Ca2IrNi3P4 (P-4m2), at 4 GPa by DFT (r2SCAN) → relative change in volume ΔV/V<sub>0</sub> -2.715 %
monoclinic benzene (C6H6) (P21/c), at 1 GPa by HSE06+D3 (remark: doubtful: two programs disagree under rVV10) → relative change in volume ΔV/V<sub>0</sub> -8.332 %